compound, symmetry, case, observed, method, remark, result
gaseous ZnH(vinyl)⁻, -, "doublet, anion of: hydrido(vinyl)zinc", -, ωB97X-D3(BJ), more diffuse functions might bind the anion more; the ion is at best metastable, Hirshfeld charge on the Zn atom -0.21 e; Hirshfeld charge on the lone H on the central Zn -0.26 e; Hirshfeld charge on the vinyl ligand -0.53 e; Hirshfeld spin population on the Zn atom 0.77; Hirshfeld spin population on the lone H on the central Zn 0.06; Hirshfeld spin population on the vinyl ligand 0.17
"C dangling bond (backed by three Si, a C adatom over a second-layer C) near the interface of SiO2 on the polar faces of 4H-SiC", -, "0.5 Å into the amorphous SiO2 from interface 1, the Si face, (0001), of 4H-SiC against SiO2, total charge 0, reaction: C• + H2 → C-H + H", -, r2SCAN + transition-state theory with a kT/h prefactor, "one path at one site in one model; the released atom ends up bonded, not free; the same calculation in HSE06 missed its lab check", log10 of the zero-point-corrected forward rate per second (at 125 °C) 7.0; log10 of the zero-point-corrected forward rate per second (at 400 °C) 9.6; log10 of the zero-point-corrected reverse rate per second (at 125 °C) -18.5; log10 of the zero-point-corrected reverse rate per second (at 400 °C) -5.4
gas-phase dissociation WO(NMe2)2 → WO(NMe2) + NMe2, -, -, -, r2SCAN-D4//ωB97X-D3(BJ), not checked against measurements, bond dissociation energy at 0 K 3.98 eV
P21/c-phase HfO2 doped with silicon (6.25% of cations) and containing uncompensated oxygen vacancies (1.56% of oxygen sites), -, "stress-free, one quasi-random Hf30Si2O63 cell", -, r2SCAN+rVV10, not checked against measurements, Hill bulk modulus 206 GPa; Hill shear modulus 94 GPa
CH3CCH_ads on rhodium (111), -, -, -, detailed balance with unit sticking on r2SCAN+rVV10//rev-vdW-DF2, the same calculation in rev-vdW-DF2 missed its lab check on binding energies; the slab's lower magnetic state isn't used, log10 of the desorption rate constant in s⁻¹ (200 °C) -15.5; log10 of the desorption rate constant in s⁻¹ (300 °C) -9.8; log10 of the desorption rate constant in s⁻¹ (400 °C) -5.8
amorphous GaZnO_x (Ga/Zn = 5/1), -, "Ga atom (bonded to 5 O; 3.34 Å from the defect) at an O vacancy holding one H (charge +1; as H on metal; the missing O was bonded to 3 Ga; nearest metals Ga at 1.8 Å, Ga at 2.2 Å, Ga at 2.4 Å, Ga at 3.3 Å and Ga at 3.5 Å)", -, r²SCAN, "not checked against measurements; a learned potential made the glass; without the cell's charged background, about 0.2 eV higher per unit of positive charge; with the core hole its sign may differ", initial-state Ga 1s binding-energy shift (relative to its element's mean in the defect-free film) 0.35 eV; initial-state Ga 1s binding-energy shift (relative to the same atom without the defect) 0.18 eV
gas-phase reaction Sr(OAc)2 → Sr(OAc) + OAc, -, -, -, ωB97M(2)//PBE0-D3(BJ), not checked against measurements, bond dissociation enthalpy at 298 K 524.5 kJ/mol
beta-silicon nitride, -, "substitutional Se on the N site, on the N site with 3 Si neighbours at a mean 1.73 Å, net spin 1 μB at charge +2 and 0 μB at charge +1, in a metastable form at charge +1", -, HSE06 + one-dimensional multiphonon theory, "such values missed their lab check badly, and real capture can be far faster", direct multiphonon capture cross-section at 300 K (hole capture at charge +1) 6.6e-19 cm²; direct multiphonon capture cross-section at 150 K (hole capture at charge +1) 4.6e-20 cm²; direct multiphonon capture cross-section at 450 K (hole capture at charge +1) 2.3e-18 cm²; direct multiphonon capture coefficient at 300 K (hole capture at charge +1) 7.6e-12 cm³/s; activation energy of the capture cross-section near 300 K (hole capture at charge +1) 0.09 eV
Si_Ru at the Σ5 (210)[001] STGB of CsCl-type RuAl, -, one solute atom per 1.19 nm², -, PBEsol, not checked against measurements, segregation energy from a substitutional site in bulk RuAl (negative if bound) (most stable site) -2.34 eV
NH-covered Al-terminated θ-CuAl2(001), -, 1.46 nm² cell, -, r2SCAN+rVV10//rev-vdW-DF2, not checked against measurements; the surface itself rearranges; lies above a mixture of thinner and denser layers in rev-vdW-DF2, "mean formation energy per adsorbate (6.8 per nm², against NH3(g) and H2(g)) -1.41 eV"
gas-phase reaction CH3NCHC(CH2)OH → CH3NCHCCH + H2O, -, -, -, PBE0-D3(BJ), not checked against measurements, reaction enthalpy at 298 K 178.5 kJ/mol; reaction entropy at 298 K and 1 bar 169 J/(mol K)
α-quartz silica, -, "C–O defect pair (C_Si–O_i), charge +1, spin 1/2, about C1 symmetry, nucleus: Si with 4 O at 1.61 Å, 3.2 Å from the atom with the most spin", -, PBEsol on HSE06 geometries, the isotropic part lacks core polarization, isotropic ²⁹Si hyperfine coupling a 0.55 MHz; axial ²⁹Si hyperfine coupling b (A∥ = a + 2b) -0.33 MHz
the gas-phase abstraction Al(CH3)2Cl + CH3 → Al(CH3)2 + CH3Cl, -, -, -, r2SCAN-D4//ωB97X-D3(BJ), the same calculation in ωB97M-V missed its lab check on activation energies; the saddle lies below the separated products, "activation enthalpy at 298 K (from separated reactants, doublet path) 129.0 kJ/mol"
aluminum, Fm-3m, "in uniaxial strain normal to (100), lateral lattice held", -, r²SCAN, not checked against measurements; in r2SCAN an instability sets in before the peak, ideal strength in uniaxial strain (first peak of the true stress) 14.9 GPa; engineering tensile strain at the peak stress 30 %; ratio of the ideal strength to the longitudinal modulus 0.104
iridium(775) surface, Fm-3m, "unreconstructed, vicinal to (111)", "Ir (fcc, Fm-3m): work function 5.27 eV", RPBE on rescaled PBEsol geometries, not checked against measurements, work function 5.3 eV
amorphous InZnO_x (In/Zn = 1/1), -, "In atom (bonded to 5 O and 1 H; to 5 O without the defect; 1.82 Å from the defect) at an O vacancy holding two H (charge 0; as two H on metals; the missing O was bonded to 4 In; nearest metals In at 2.1 Å, In at 2.2 Å, In at 2.2 Å, In at 2.3 Å and Zn at 3.5 Å)", -, r²SCAN, "such values missed their lab check, which had only other elements; a learned potential made the glass", quadrupole coupling C_Q of ¹¹⁵In 225 MHz; field-gradient asymmetry η 0.35
a bilayer of α-In2Se3-type Ga2S3 (fourfold side down) sliding from AbBcA BcCaB to AbBcA CaAbC stacking, -, "sites lettered from the bottom, anions in capitals", -, r2SCAN+rVV10, not checked against measurements, magnitude of the electrostatic potential step across a lone α-In2Se3-type Ga2S3 layer on this lattice 1.596 V; change in the electrostatic potential step (vacuum above minus below) -17.7 mV; switchable 2D polarization (half the magnitude of the change in the vertical dipole per area) 0.078 pC/m; interlayer binding energy (in AbBcA BcCaB stacking) 16.38 meV/Å²
isolated neutral Zn–Nb diatomic system, -, "lowest electronic state found, relative to the separate atoms", -, scalar-relativistic MP2, "not checked against measurements; less sure, as one determinant describes the pair poorly", interaction energy (1.5 Å apart) 16.12 eV; interaction energy (1.6 Å apart) 10.77 eV
(001)-oriented surface of orthorhombic Pca21 HfO2, -, "polar axis c, bare, lowest termination found, mean of both sides, with O²⁻ added on the polarization's positive face and O²⁻ taken off on its negative one", -, r2SCAN+rVV10, not checked against measurements, surface energy 2.35 J/m²
"elementary step SiHCl3* → SiHCl2* + Cl* on NiSi(111) (Ni/Si termination, Si precoverage 2.6 nm⁻²)", -, 1.16 nm² cell, -, optB88-vdW//rev-vdW-DF2, the same calculation in rev-vdW-DF2 missed its lab check on clean surfaces' barriers, activation barrier from the adsorbed reactant 1.23 eV; reverse activation barrier from the separately adsorbed products 1.94 eV; energy of the transition state relative to the gas-phase reactant 0.71 eV
aqueous cleavage of the Si-Si bond of Si(OH)-Si under the dimer of a nine-atom cage cut from Si(100) and capped with H (a cluster model of silicon) by F⁻, -, "3 further explicit waters, etchant at 1 mol/L, associative path", -, ωB97M-V/SMD//B3LYP-D4, this method missed its lab check, "Gibbs energy of the reactant complex relative to the separated reactants (25 °C) 17.5 kJ/mol; Gibbs energy of the first transition state relative to the separated reactants (Si-F forms, 25 °C) 34.0 kJ/mol; Gibbs energy of the first intermediate relative to the separated reactants (adduct, 25 °C) 24.3 kJ/mol; Gibbs energy of the second transition state relative to the separated reactants (Si-Si breaks, 25 °C) 48.1 kJ/mol; Gibbs energy of the second intermediate relative to the separated reactants (with the bond broken and a new group on the center, 25 °C) 44.2 kJ/mol; Gibbs energy of the third transition state relative to the separated reactants (H transfer, 25 °C) 48.7 kJ/mol"
LaRhSn, P-62m, r2SCAN structure, -, r2SCAN + spin-orbit coupling + Boltzmann transport with a constant mean free path, not checked against measurements, "transverse orbital magnetoresistance Δρ/ρ (averaged over three axes, with field times mean free path at 100 T nm) 2.6 %; transverse orbital magnetoresistance Δρ/ρ (averaged over three axes, with field times mean free path at 1000 T nm) 61 %; longitudinal orbital magnetoresistance Δρ/ρ (averaged over three axes, with field times mean free path at 100 T nm) 1.4 %; longitudinal orbital magnetoresistance Δρ/ρ (averaged over three axes, with field times mean free path at 1000 T nm) 29 %"
wurtzite-structure AlN containing 16.7 at.% magnesium and 16.7 at.% titanium relative to total cations, -, "(0001) film at -3% biaxial strain, one quasi-random Al32Mg8Ti8N48 cell", -, r²SCAN, the same calculation in r2SCAN+rVV10 missed its lab check, electromechanical coupling kt² 3.2 %
reaction Se(SH)2(g) → Se(SH)(g) + SH(g), -, -, -, B2GP-PLYP-D3(BJ)//ωB97X-D3(BJ), not checked against measurements, bond dissociation energy at 0 K 2.09 eV
clean CoSi2(111) surface with Si–Co–Si trilayer termination, -, "C atom (in C2H5; bonded to 3 H and C; one of 2 alike) of reacted AlEt3 (split into C2H5Al (on Co and Si) and 2 × C2H5 (on Si)), coverage 0.91 per nm²", -, PBEsol ΔSCF on r2SCAN+rVV10 geometries, not checked against measurements; other products may be lower, "core-level C 1s binding-energy shift (relative to C bonded to 3 H and C in gaseous AlEt3, after adding the adsorbate-free surface's work function) -0.97 eV"
ZnO (P63mc) with Y on 6.25% of the Zn sites (2.6×10²¹ cm⁻³), -, "periodic array of neutral dopants, at the undoped r2SCAN lattice, no spin-orbit coupling", -, r²SCAN, not checked against measurements, number of free electrons per dopant 1
"Si(100)-(2×1), with one H on each dimer atom", -, "reaction GeCl4 → GeCl3* + Cl*, 1.18 nm² cell", -, r2SCAN+rVV10, -, Cl-Si distance at the transition state (a bond that the reaction forms) 2.30 Å; Ge-Si distance at the transition state (a bond that the reaction forms) 3.31 Å; Si-Si distance at the transition state (a bond that the reaction breaks) 2.97 Å; lower bound on the transition state's imaginary frequency 176 cm-1
the gas-phase dissociative electron attachment e⁻ + Te(iPr)Cl → Te(iPr) + Cl⁻, -, -, -, PBE0-D3(BJ)//ωB97X-D3(BJ), not checked against measurements; a structure keeps a stray imaginary mode, thermochemical threshold energy at 0 K -0.81 eV
amorphous In-Ga-Zn-O (In:Ga:Zn = 3:1:2), -, metal atom (of those within 4 Å) whose 1s level changes most at an O vacancy (charge +2), -, LAK on r2SCAN geometries, "such values missed their lab check, which had only other elements; a learned potential made the glass; some sites include a lasting rearrangement of the glass", size of the quadrupole coupling C_Q of ¹¹⁵In (mean over 12 sites where that is In) 288 MHz; size of the quadrupole coupling C_Q of ¹¹⁵In (lowest of 12 sites where that is In) 163 MHz; size of the quadrupole coupling C_Q of ¹¹⁵In (highest of 12 sites where that is In) 402 MHz; scatter (1σ) of the size of the quadrupole coupling C_Q of ¹¹⁵In (over 12 sites where that is In) 79 MHz; size of the quadrupole coupling C_Q of ¹¹⁵In (mean over the 4 sites where it's bonded to 4 O) 266 MHz; size of the quadrupole coupling C_Q of ¹¹⁵In (mean over the 8 sites where it's bonded to 5 O) 298 MHz
wurtzite-type Al0.75Sc0.25N substituted with calcium on 12.5% of the cation sites and compensating nitrogen vacancies on 4.17% of the nitrogen sites, -, "stress-free, one quasi-random Al30Sc12Ca6N46 cell", -, r2SCAN+rVV10, -, volume per cation site 23.66 Å³; c/a ratio 1.487; mean internal parameter u 0.4200
protonolysis reaction NbCl5(g) + CH3OH(g) → Nb(CH3O)Cl4(g) + HCl(g), -, -, -, ωB97X-D3(BJ), -, Nb-Cl distance (reacting bond in the first reactant) 2.30 Å; Nb-Cl Mayer bond order (reacting bond in the first reactant) 1.13; Hirshfeld charge on the Nb in the first reactant 0.74 e; H-O distance (reacting bond in the second reactant) 0.96 Å; H-O Mayer bond order (reacting bond in the second reactant) 0.98
"bare WC(0001), ending in W", -, "etch step NF3(g) → F (on 3 W) + NF2 (on 1 W) (NF3 breaking its N-F bond), 0.88 nm² cell", -, rev-vdW-DF2//r2SCAN+rVV10, not checked against measurements, activation barrier (from the adsorbed state) -0.02 eV; transition-state energy (relative to the separated reactants) -0.50 eV; reverse barrier 3.43 eV; overall barrier (largest rise from any state to a later one) 0.00 eV